Computed values

Compound & System & Theory & Remark & Ti 2p3/2 core-level shift with respect to the substrate line [eV] & Ti 2p3/2 CLS in the initial-state approximation, relative to the substrate peak [eV] & Final-state contribution to the Ti 2p3/2 core-level shift relative to the substrate peak [eV] \\
\hline
bare C54-TiSi2(001) & surface Ti atom (bonded to H and 7 Si, and to N and Si of the adsorbate; 0.1 Å above the adsorbate-free surface's top heavy atom) beside reacted trisilylamine (split into H8NSi3 (on Si and Ti) and H (on Si and Ti)), coverage 0.64 per nm² & r2SCAN ΔSCF on r2SCAN+rVV10 geometries & its lab check passed, but had no case like this; the thin slab distorts; the surface is metastable, as it has a lower form; other products may be lower & 0.62 & 1.05 & -0.43 \\